Relaxed structures from a DFT study of interstitial Cu at the Cd core of the 30° Shockley partial in CdTe (F-43m)

They can include metastable forms and reference structures, such as a clean host or a free molecule. Learned potentials proposed many of the starting structures, and made any amorphous part.

The defect in the dipole's cell (Cd288CuTe288, charge +3), relaxed in r2SCAN:
577
Lattice="24.8616 -22.7179 1.0841 23.4425 22.7179 -1.3517 0 0 18.5481" pbc="T T T"
Cd 33.166 11.84 -0.653
Te 27.873 7.082 -0.454
Cd 22.483 7.999 -0.454
Cd 30.531 8.049 -0.524
Te 22.472 10.846 -0.488
Te 30.505 10.875 -0.541
Cd 17.094 11.755 -0.55
Cd 25.153 11.798 -0.484
Te 17.14 14.622 -0.524
Te 25.161 14.64 -0.458
Cd 19.832 15.584 -0.454
Cd 27.841 15.601 -0.493
Cd 27.942 4.252 -0.363
Te 19.897 18.428 -0.374
Te 27.899 18.44 -0.397
Cd 22.599 19.394 -0.349
Cd 25.489 0.467 -0.163
Cd 33.457 0.526 -0.141
Cd 31.082 -3.335 0.097
Te 36.632 -4.157 0.179
Te 17.762 -8.036 0.344
Cd 14.974 -3.341 0.322
Cd 36.564 -6.999 0.375
Cd 12.397 -7.156 0.617
Cd 39.345 -3.341 0.627
Te 12.36 -4.345 0.734
Te 9.715 -8.059 0.755
Cd 7.133 -3.315 0.888
Te 39.601 -0.478 0.923
Te 47.633 -0.484 0.888
Cd 44.982 0.486 0.94
Te 7.279 -0.472 1.066
Cd 4.628 0.51 1.106
Te 4.89 3.337 1.334
Cd 39.955 4.384 1.332
Cd 7.592 4.273 1.365
Te 7.657 7.119 1.446
Te 39.93 7.184 1.413
Cd 10.362 8.003 1.55
Cd 37.225 0.772 1.569
Te 13.126 3.202 1.637
Te 37.252 3.522 1.644
Cd 34.529 8.119 1.636
Cd 13.058 11.803 1.636
Te 15.765 7.07 1.727
Te 34.525 10.93 1.657
Cd 15.774 4.218 1.786
Te 31.889 7.113 1.792
Cd 18.453 7.994 1.815
Te 18.449 10.849 1.774
Te 26.493 10.859 1.834
Cd 21.135 11.788 1.83
Cd 29.164 11.82 1.782
Te 29.167 14.653 1.819
Te 21.238 3.296 1.918
Cd 31.92 4.294 1.871
Te 23.844 7.073 1.87
Cd 26.517 8.023 1.861
Te 21.166 14.637 1.854
Cd 23.852 15.594 1.871
Cd 26.602 19.413 1.934
Te 29.293 3.292 1.962
Cd 23.914 4.234 1.957
Te 23.918 18.436 1.96
Te 18.753 -0.488 2.099
Cd 13.641 0.381 2.126
Cd 21.425 0.463 2.105
Te 26.838 -0.49 2.168
Te 34.856 -0.491 2.183
Cd 29.491 0.468 2.159
Te 24.366 -4.253 2.36
Te 32.494 -4.259 2.422
Cd 18.989 -3.312 2.404
Cd 27.037 -3.322 2.354
Te 21.732 -19.406 2.522
Cd 24.417 -18.434 2.453
Te 24.479 -15.6 2.534
Cd 27.162 -14.651 2.509
Te 27.179 -11.81 2.52
Cd 29.859 -10.876 2.54
Te 21.78 -8.024 2.531
Te 29.861 -8.028 2.48
Cd 24.454 -7.088 2.473
Cd 32.545 -7.117 2.535
Cd 35.177 -3.35 2.477
Cd 19.175 -14.61 2.629
Te 35.243 -11.85 2.619
Cd 21.822 -10.854 2.566
Te 37.956 -8.035 2.635
Te 16.352 -4.292 2.603
Te 19.145 -11.791 2.671
Cd 16.413 -7.115 2.669
Cd 13.769 -10.885 2.854
Te 13.754 -8.069 2.916
Cd 40.651 -7.123 2.862
Te 40.712 -4.265 2.931
Cd 43.431 -3.341 3.03
Cd 8.396 -7.106 3.085
Cd 11.089 -3.295 3.071
Te 8.426 -4.277 3.193
Te 43.613 -0.499 3.238
Cd 41 0.533 3.25
Te 11.162 -0.477 3.262
Cd 8.56 0.571 3.379
Te 3.351 -0.466 3.45
Cd 0.686 0.486 3.483
Te 41.195 3.332 3.633
Te 8.954 3.369 3.689
Cd 38.588 8.111 3.746
Cd 11.706 4.236 3.863
Te 11.702 7.085 3.891
Te 35.899 7.213 3.944
Cd 35.851 4.419 3.977
Cd 14.396 7.994 4.035
Te 14.408 10.864 3.967
Cd 33.17 11.851 3.984
Te 17.214 3.309 4.118
Te 19.818 7.087 4.145
Cd 30.529 8.052 4.112
Te 30.508 10.88 4.095
Cd 17.097 11.784 4.085
Te 17.134 14.644 4.088
Cd 27.857 15.613 4.148
Te 33.278 3.325 4.194
Cd 19.89 4.249 4.229
Te 27.871 7.082 4.181
Cd 22.501 8.018 4.187
Te 22.48 10.86 4.151
Cd 25.16 11.809 4.155
Te 25.179 14.649 4.184
Cd 19.83 15.578 4.17
Te 27.913 18.452 4.244
Te 25.276 3.294 4.287
Cd 27.935 4.25 4.271
Te 19.899 18.425 4.257
Cd 22.596 19.39 4.282
Te 22.789 -0.478 4.446
Te 14.934 -0.505 4.545
Te 30.855 -0.506 4.489
Cd 17.551 0.507 4.468
Cd 25.456 0.464 4.461
Cd 33.465 0.523 4.492
Cd 28.426 -18.438 4.747
Te 20.338 -4.251 4.729
Te 28.413 -4.259 4.682
Cd 23.001 -3.306 4.666
Cd 31.09 -3.342 4.725
Te 25.736 -19.397 4.765
Cd 20.439 -18.422 4.848
Te 28.499 -15.597 4.824
Cd 25.833 -10.868 4.838
Te 25.813 -8.028 4.791
Cd 20.425 -7.084 4.847
Cd 28.491 -7.101 4.793
Te 36.627 -4.196 4.827
Te 20.475 -15.596 4.938
Cd 31.19 -14.666 4.858
Cd 23.155 -14.641 4.856
Te 23.156 -11.808 4.881
Te 31.214 -11.814 4.86
Cd 33.903 -10.902 4.936
Te 33.924 -8.035 4.867
Cd 36.6 -7.077 4.948
Cd 15.025 -3.308 4.92
Cd 17.8 -10.858 4.998
Te 17.76 -8.035 4.988
Te 15.123 -11.795 5.162
Cd 12.409 -7.137 5.243
Cd 39.333 -3.353 5.245
Te 12.408 -4.319 5.336
Te 9.726 -8.046 5.392
Cd 7.145 -3.293 5.524
Te 47.62 -0.487 5.513
Te 39.603 -0.487 5.56
Cd 44.971 0.486 5.565
Te 7.373 -0.456 5.747
Cd 12.47 0.385 5.676
Cd 4.701 0.497 5.786
Te 4.906 3.333 5.979
Cd 7.609 4.267 6.018
Cd 39.957 4.384 5.968
Te 7.665 7.113 6.101
Te 39.932 7.183 6.051
Cd 37.233 0.771 6.207
Te 13.02 3.196 6.169
Cd 10.376 7.98 6.235
Te 37.254 3.522 6.282
Cd 34.529 8.121 6.271
Te 34.526 10.933 6.292
Cd 13.055 11.807 6.271
Cd 15.73 4.116 6.388
Te 15.735 7 6.354
Te 31.889 7.113 6.426
Te 18.436 10.827 6.405
Cd 29.169 11.826 6.419
Cd 31.919 4.293 6.503
Te 23.852 7.079 6.51
Cd 18.413 7.964 6.45
Cd 26.525 8.028 6.499
Te 26.498 10.864 6.472
Cd 21.123 11.773 6.467
Te 21.162 14.625 6.483
Te 29.173 14.659 6.462
Cd 23.847 15.586 6.505
Te 21.252 3.3 6.562
Te 29.291 3.292 6.595
Cd 23.924 4.242 6.599
Te 23.909 18.429 6.594
Cd 26.592 19.401 6.569
Te 18.827 -0.495 6.802
Te 26.827 -0.488 6.79
Te 34.86 -0.486 6.822
Cd 21.484 0.472 6.782
Cd 29.481 0.466 6.785
Te 24.364 -4.252 6.988
Cd 18.986 -3.331 7.05
Cd 27.034 -3.319 6.985
Cd 24.414 -18.434 7.085
Cd 27.159 -14.649 7.139
Te 29.859 -8.027 7.121
Cd 24.452 -7.089 7.103
Te 32.49 -4.256 7.063
Cd 35.171 -3.346 7.093
Te 21.73 -19.407 7.157
Te 24.477 -15.6 7.168
Te 27.178 -11.808 7.157
Cd 21.823 -10.852 7.203
Cd 29.858 -10.875 7.17
Te 21.778 -8.021 7.164
Cd 32.541 -7.112 7.172
Cd 19.177 -14.611 7.266
Te 35.246 -11.865 7.263
Te 19.147 -11.792 7.307
Te 37.957 -8.032 7.297
Cd 16.41 -7.093 7.307
Te 16.337 -4.272 7.252
Cd 13.768 -10.87 7.489
Cd 40.652 -7.116 7.472
Te 13.749 -8.054 7.553
Te 40.713 -4.26 7.559
Cd 8.404 -7.096 7.723
Cd 11.127 -3.341 7.675
Cd 43.434 -3.336 7.653
Te 8.443 -4.266 7.828
Te 43.62 -0.496 7.877
Cd 41.007 0.536 7.878
Te 11.4 -0.558 8.054
Te 3.309 -0.475 8.061
Cd 0.654 0.494 8.104
Cd 8.712 0.497 8.101
Te 8.973 3.315 8.34
Te 41.197 3.333 8.27
Cd 38.586 8.112 8.381
Cd 11.739 4.078 8.534
Te 11.718 6.974 8.546
Cd 35.849 4.422 8.611
Te 35.897 7.215 8.58
Te 14.405 10.835 8.593
Cd 33.166 11.84 8.62
Cd 14.385 7.962 8.656
Cd 30.532 8.049 8.749
Te 30.505 10.875 8.732
Cd 17.093 11.752 8.717
Te 17.153 14.624 8.69
Te 17.152 3.274 8.754
Te 33.275 3.329 8.829
Te 19.801 7.055 8.772
Te 27.874 7.082 8.819
Cd 22.483 7.998 8.821
Te 22.472 10.846 8.787
Cd 25.153 11.798 8.791
Te 25.162 14.64 8.827
Cd 19.845 15.589 8.791
Cd 27.842 15.602 8.788
Te 25.285 3.294 8.926
Cd 19.846 4.206 8.856
Cd 27.942 4.252 8.908
Te 19.901 18.432 8.887
Te 27.899 18.44 8.879
Cd 22.603 19.396 8.918
Te 14.673 -0.596 9.019
Cd 17.359 0.453 9.034
Te 22.83 -0.484 9.105
Te 30.845 -0.501 9.122
Cd 25.49 0.467 9.108
Cd 33.455 0.527 9.121
Te 28.406 -4.258 9.317
Cd 23.012 -3.316 9.303
Te 25.73 -19.393 9.398
Cd 28.419 -18.433 9.375
Te 25.804 -8.028 9.428
Cd 28.48 -7.1 9.427
Te 20.349 -4.256 9.371
Cd 31.079 -3.334 9.358
Cd 20.442 -18.42 9.484
Te 28.491 -15.593 9.457
Cd 23.158 -14.642 9.494
Cd 31.175 -14.65 9.488
Te 23.156 -11.808 9.518
Te 31.213 -11.8 9.495
Cd 25.834 -10.868 9.476
Te 33.922 -8.025 9.519
Cd 20.429 -7.088 9.487
Cd 36.558 -6.998 9.52
Te 36.626 -4.149 9.471
Te 20.477 -15.595 9.576
Cd 17.799 -10.859 9.632
Cd 33.903 -10.894 9.559
Te 17.762 -8.036 9.617
Cd 14.975 -3.342 9.596
Te 15.122 -11.793 9.794
Cd 12.397 -7.155 9.892
Cd 39.345 -3.33 9.862
Te 9.715 -8.059 10.031
Te 12.36 -4.345 10.008
Cd 7.133 -3.316 10.163
Te 39.599 -0.471 10.191
Te 47.635 -0.483 10.161
Cd 44.984 0.491 10.201
Te 7.279 -0.473 10.339
Cd 4.628 0.509 10.381
Te 4.89 3.337 10.608
Cd 7.591 4.271 10.639
Cd 39.956 4.386 10.603
Te 7.655 7.117 10.72
Te 39.93 7.185 10.687
Cd 37.224 0.777 10.838
Cd 10.361 7.994 10.819
Te 13.125 3.199 10.91
Te 37.252 3.527 10.917
Cd 34.53 8.12 10.91
Te 34.525 10.931 10.93
Cd 13.068 11.74 10.91
Te 15.765 7.062 10.992
Te 18.448 10.843 11.042
Cd 15.775 4.209 11.056
Cd 31.92 4.294 11.143
Te 23.845 7.071 11.143
Te 31.889 7.114 11.065
Cd 18.454 7.983 11.086
Cd 26.518 8.02 11.135
Te 26.494 10.857 11.108
Cd 21.138 11.774 11.107
Cd 29.165 11.818 11.057
Te 21.137 14.63 11.125
Te 29.166 14.651 11.098
Cd 23.836 15.59 11.148
Te 21.238 3.295 11.19
Te 29.292 3.294 11.235
Cd 23.914 4.231 11.23
Te 23.91 18.432 11.233
Cd 26.597 19.41 11.208
Te 18.753 -0.488 11.372
Te 26.837 -0.489 11.441
Cd 13.64 0.379 11.399
Cd 21.425 0.463 11.379
Cd 29.489 0.47 11.43
Te 34.85 -0.474 11.458
Te 24.364 -4.252 11.633
Cd 27.034 -3.321 11.625
Cd 24.419 -18.433 11.726
Cd 24.451 -7.088 11.744
Te 32.479 -4.249 11.698
Cd 18.99 -3.312 11.677
Cd 35.152 -3.328 11.741
Te 21.733 -19.403 11.794
Te 24.479 -15.599 11.808
Cd 27.162 -14.652 11.782
Te 27.179 -11.81 11.795
Cd 21.822 -10.854 11.84
Cd 29.859 -10.877 11.812
Te 21.778 -8.024 11.804
Te 29.845 -8.028 11.757
Cd 32.518 -7.101 11.813
Cd 19.176 -14.609 11.902
Te 35.24 -11.856 11.888
Te 19.144 -11.791 11.944
Cd 16.414 -7.116 11.943
Te 16.352 -4.292 11.877
Te 37.982 -8.067 11.957
Cd 40.723 -7.049 12.012
Cd 13.77 -10.884 12.128
Te 13.755 -8.069 12.189
Te 40.714 -4.225 12.192
Cd 11.089 -3.297 12.347
Cd 43.443 -3.316 12.276
Cd 8.396 -7.107 12.361
Te 8.425 -4.278 12.469
Te 11.16 -0.478 12.537
Te 43.615 -0.483 12.508
Cd 40.996 0.537 12.518
Te 3.348 -0.469 12.724
Cd 8.557 0.567 12.654
Cd 0.685 0.487 12.756
Te 41.193 3.334 12.907
Te 8.95 3.365 12.963
Cd 38.589 8.111 13.02
Cd 11.702 4.224 13.138
Te 11.693 7.073 13.165
Te 35.9 7.215 13.218
Te 14.406 10.818 13.246
Cd 35.852 4.422 13.251
Cd 14.397 7.94 13.311
Cd 33.171 11.85 13.259
Te 17.213 3.307 13.392
Te 19.818 7.084 13.419
Cd 30.53 8.051 13.386
Te 22.484 10.854 13.425
Te 30.509 10.878 13.369
Cd 17.095 11.715 13.362
Cd 25.165 11.806 13.429
Te 17.066 14.614 13.366
Cd 19.885 15.638 13.44
Cd 27.847 15.611 13.423
Te 33.276 3.333 13.469
Cd 19.891 4.244 13.503
Cd 27.935 4.249 13.546
Te 27.872 7.08 13.455
Cd 22.503 8.01 13.461
Te 25.166 14.647 13.46
Te 27.907 18.45 13.519
Te 19.877 18.458 13.53
Te 25.276 3.294 13.561
Cd 22.599 19.392 13.557
Te 22.789 -0.477 13.72
Cd 17.551 0.505 13.741
Cd 25.456 0.463 13.735
Te 14.933 -0.506 13.819
Te 30.851 -0.497 13.764
Cd 33.459 0.533 13.769
Cd 23.001 -3.306 13.941
Te 25.735 -19.397 14.039
Cd 28.425 -18.439 14.022
Te 20.337 -4.251 14.003
Te 28.405 -4.256 13.956
Cd 31.077 -3.33 14.001
Cd 20.439 -18.422 14.12
Te 28.498 -15.598 14.098
Cd 31.189 -14.668 14.133
Cd 23.155 -14.642 14.13
Te 31.213 -11.814 14.134
Cd 25.832 -10.868 14.112
Te 25.803 -8.029 14.066
Te 33.896 -8.047 14.141
Cd 20.425 -7.084 14.121
Cd 28.477 -7.097 14.069
Te 36.616 -4.161 14.097
Te 20.474 -15.596 14.212
Te 23.154 -11.808 14.155
Cd 33.907 -10.924 14.211
Cd 36.505 -7.009 14.208
Cd 15.025 -3.308 14.194
Cd 17.8 -10.858 14.272
Te 17.76 -8.034 14.262
Cu 39.287 -7.917 14.257
Te 15.124 -11.794 14.436
Cd 12.411 -7.138 14.517
Cd 39.332 -3.348 14.522
Te 12.409 -4.32 14.61
Te 9.728 -8.047 14.666
Cd 7.141 -3.296 14.799
Te 39.605 -0.485 14.834
Te 47.619 -0.486 14.787
Cd 44.971 0.491 14.84
Te 7.369 -0.459 15.022
Cd 12.468 0.381 14.952
Cd 4.697 0.494 15.06
Cd 39.956 4.385 15.243
Te 4.903 3.331 15.253
Cd 7.607 4.264 15.294
Te 39.932 7.184 15.325
Te 13.019 3.192 15.445
Te 7.662 7.11 15.376
Cd 37.233 0.772 15.48
Cd 10.374 7.968 15.514
Cd 34.529 8.121 15.546
Te 37.253 3.522 15.555
Te 15.736 6.988 15.64
Te 34.527 10.932 15.566
Cd 13.06 11.744 15.556
Cd 15.731 4.104 15.667
Te 31.889 7.114 15.702
Cd 18.415 7.951 15.728
Te 18.437 10.817 15.687
Te 26.499 10.862 15.746
Cd 21.125 11.761 15.738
Cd 29.17 11.824 15.692
Te 29.173 14.658 15.731
Te 21.251 3.299 15.837
Cd 31.918 4.295 15.782
Te 23.853 7.077 15.785
Cd 26.526 8.026 15.773
Te 21.126 14.619 15.761
Cd 23.824 15.58 15.778
Cd 26.584 19.397 15.844
Te 29.29 3.293 15.871
Cd 23.925 4.24 15.874
Te 23.898 18.423 15.87
Te 18.826 -0.494 16.077
Te 26.826 -0.487 16.066
Te 34.857 -0.477 16.097
Cd 21.484 0.471 16.056
Cd 29.479 0.469 16.065
Te 24.362 -4.252 16.264
Te 32.482 -4.247 16.334
Cd 18.987 -3.331 16.325
Cd 27.032 -3.318 16.264
Te 21.729 -19.403 16.431
Cd 24.414 -18.433 16.36
Te 24.476 -15.599 16.442
Cd 27.158 -14.648 16.414
Te 27.177 -11.807 16.43
Cd 29.857 -10.875 16.446
Te 21.777 -8.021 16.44
Te 29.848 -8.026 16.393
Cd 24.45 -7.088 16.381
Cd 32.521 -7.099 16.448
Cd 35.157 -3.332 16.378
Cd 19.178 -14.611 16.541
Te 35.241 -11.874 16.544
Cd 21.823 -10.852 16.477
Te 37.962 -8.062 16.533
Te 16.338 -4.272 16.526
Te 19.147 -11.793 16.582
Cd 16.411 -7.092 16.582
Cd 13.768 -10.87 16.764
Te 13.751 -8.054 16.827
Cd 40.684 -7.08 16.848
Te 40.707 -4.244 16.842
Cd 11.126 -3.343 16.948
Cd 8.403 -7.097 16.995
Cd 43.434 -3.326 16.956
Te 8.442 -4.267 17.101
Te 43.621 -0.489 17.154
Cd 41.003 0.535 17.161
Te 11.398 -0.56 17.329
Te 3.305 -0.478 17.336
Cd 0.652 0.494 17.381
Cd 8.71 0.496 17.375
Te 41.195 3.333 17.544
Te 8.973 3.313 17.615
Cd 38.586 8.112 17.656
Cd 11.739 4.077 17.81
Te 11.717 6.973 17.825
Cd 35.849 4.42 17.887
Te 35.898 7.213 17.855
Cd 14.384 7.959 17.939
Te 14.406 10.832 17.884
Te 17.153 3.273 18.034
Te 33.275 3.327 18.106
Cd 19.846 4.206 18.132
Te 19.801 7.054 18.051
Te 25.285 3.295 18.201
Te 14.673 -0.595 18.293
Cd 17.36 0.452 18.31
Te 22.829 -0.484 18.38
Te 30.847 -0.502 18.399
Te 20.349 -4.256 18.646
Te 28.408 -4.257 18.592
Cd 23.012 -3.316 18.58
Te 25.729 -19.394 18.673
Cd 28.418 -18.433 18.65
Te 28.49 -15.593 18.731
Te 25.805 -8.028 18.703
Cd 28.481 -7.1 18.708
Cd 20.441 -18.422 18.761
Cd 23.158 -14.642 18.769
Cd 31.174 -14.649 18.765
Te 23.156 -11.808 18.792
Te 31.212 -11.8 18.769
Cd 25.834 -10.868 18.751
Cd 33.902 -10.894 18.847
Te 33.93 -8.025 18.76
Cd 20.428 -7.088 18.763
Te 20.476 -15.596 18.851
Cd 17.799 -10.859 18.906
Te 15.122 -11.794 19.069
